DFT results

Crystal	Space group	Method	Spin-orbit splitting energy Δ_0 of the valence band [eV]	VB spin splitting [meV]	Coefficient α of the SOC-induced valence-band spin splitting [eV Å]	Spin splitting of the conduction band [meV]	Spin-splitting parameter α of the conduction band [eV Å]
BiSr3I3	Pm-3m	r2SCAN+SOC	1.61	0.00	0.00	0.00	0.00
Be2BaAs2	I4/mmm	r2SCAN+SOC	0.37	0.00	0.00	0.00	0.00